DFT results

Q: What does HSE06 hybrid DFT give for a neutral Zr$_\text{i}$ center in tetragonal ZrPt$_2$Si$_2$ (zirconium platinum silicide) (space group #129) (40-atom cell, μ$_i$ = μ$_i$(pure element)) (remark: doubtful: it includes the strain energy of another functional's geometry)?
A: The formation energy is 4.16 eV.

Task: estimate the r2SCAN meta-GGA result for a neutral Ba vacancy in BaFeNiP2 (space group C2) (30-atom cell, from the pure elements).
Answer: formation energy 3.11 eV

Task: estimate the MACE-MPA-0 (machine-learned potential) result for a neutral Mo$_\text{I}$ center (site 2 of 4) in orthorhombic MoI$_3$ (molybdenum triiodide) (space group #59) (32-atom host supercell, Mo-rich regime) (remark: doubtful: it includes the strain energy of another functional's geometry).
Answer: formation energy 2.42 eV

Q: What does DFT-LDA give for a neutral O interstitial in Mg2CdZnSe4 (space group P3m1) (32-atom cell, from the pure elements) (remark: doubtful: it includes the strain energy of another functional's geometry)?
A: The formation energy is -0.96 eV.

Q: What does HSE06 hybrid DFT give for a neutral Va$_\text{In}$ center (site 1 of 3) in tetragonal Ca-Rh-In compound Ca$_2$RhIn$_8$ (space group #123) (33-atom cell, μ$_i$ = μ$_i$(pure element)) (remark: doubtful: it includes the strain energy of another functional's geometry)?
A: The formation energy is 0.79 eV.

Q: What does r²SCAN+SOC give for a neutral Va$_\text{La}$ center (site 3 of 4) in tetragonal La-Sc-Sn compound La$_9$ScSn$_2$ (space group #123) (24-atom cell, μ$_i$ = μ$_i$(pure element)) (remark: doubtful: it includes the strain energy of another functional's geometry)?
A: The formation energy is 1.01 eV.

Q: What does WC give for a neutral Y vacancy in La3YSb4 (space group Cmmm) (32-atom cell, from the pure elements) (remark: doubtful: it includes the strain energy of another functional's geometry)?
A: The formation energy is 5.41 eV.

Task: estimate the MACE-MPA-0 (machine-learned potential) result for a neutral Mn-on-Hf antisite in Hf2Mn3Fe (space group R-3m) (24-atom cell, from the pure elements).
Answer: formation energy 1.43 eV

Task: estimate the HSE06 hybrid DFT result for a neutral Va$_\text{Se}$ center in triclinic Ge$_7$S$_3$SeTe$_3$ (space group #1) (70-atom cell, μ$_i$ = μ$_i$(pure element)) (remark: doubtful: it includes the strain energy of another functional's geometry).
Answer: formation energy 1.38 eV

Q: What does r²SCAN+SOC give for a neutral B$_\text{i}$ center in orthorhombic Sr-Cu compound SrCu (space group #62) (32-atom host supercell, Cu-rich regime) (remark: doubtful: it includes the strain energy of another functional's geometry)?
A: The formation energy is 1.18 eV.

Task: estimate the HSE06 hybrid DFT result for a neutral Va$_\text{Al}$ center (site 2 of 2) in monoclinic In$_2$GaAlP$_4$ (indium gallium aluminum phosphide) (space group #6) (32-atom cell, μ$_i$ = μ$_i$(pure element)) (remark: doubtful: it includes the strain energy of another functional's geometry).
Answer: formation energy 4.32 eV

Q: What does r²SCAN+rVV10 give for a neutral Ag vacancy (next to 2 Ag, 5 Al and 5 Zn) in Ag3Zn4Al4 (space group P-1) (33-atom cell, from the pure elements)?
A: The formation energy is 0.61 eV.